Calculated properties

compound	space group	theory	result
Rh2Al5	No. 194	PBEsol+DMFT at 600 K with a fixed double counting, paramagnetic	calculated paramagnetic-phase band gap from dynamical mean-field theory 0.0 eV; DMFT mass enhancement 1/Z 1.03; Sommerfeld coefficient γ per formula unit from DMFT 1.5 mJ/(mol K²); largest instantaneous local magnetic moment along one axis from DMFT 1.12 μ_B; largest screened local moment along one axis from paramagnetic DMFT 0.00 μ_B
LiHgAsO4	No. 82	r²SCAN	V/N 15 Å³/atom
Ag2In2SeS3	No. 5	r²SCAN+rVV10	E_form -0.5 eV per atom
Ca3V2Si4O14	No. 15	r²SCAN+U	shear modulus 41 GPa; E 109 GPa
SrCaPt8B2	No. 191	r²SCAN, harmonic	frequency of the lowest-lying optic mode at the Brillouin-zone centre (r²SCAN, imaginary taken as negative) 17 cm^-1; highest Γ-point phonon frequency without LO-TO splitting (r2SCAN) 594 cm^-1; ω_min at cell-doubling q-points (r2SCAN, negative if imaginary) -33 cm^-1; frequency of the most unstable phonon mode from r2SCAN (negative, or 0 if all modes are stable) -33 cm^-1; highest r2SCAN phonon frequency 595 cm^-1
Hf2CS MAX phase	P63/mmc	r²SCAN	K0 183 GPa
CoAl3O6	R3	r²SCAN+U	V/N 9 Å³/atom
CaAlSi2	P-3m1	r²SCAN	K0 64 GPa